{"formula": "tolovkite (IrSbS)", "case": "(001) slab, t_film = 12.1 Å", "xc": "TASK", "valence band maximum below the vacuum level [eV]": 4.91}
{"formula": "(11-20)-oriented CsSnSbBr6 surface", "sg": "P312", "case": "t_film = 7.4 Å", "xc": "r2SCAN", "valence band maximum below the vacuum level [eV]": 6.63}